Crystal; Space group; System; Functional; Ballistic conductance per unit area across the (111) plane [×10¹⁵ S/m²]
Ba1 Cu1 Sn2; Cmcm; relaxed using the r2SCAN functional, c the shortest axis and b the longest; r2SCAN+SOC; 0.383
Mo1 Pt2 Si3; Pmc21; DFT-r2SCAN optimised structure, a0 < c0 < b0; DFT-r2SCAN; 0.342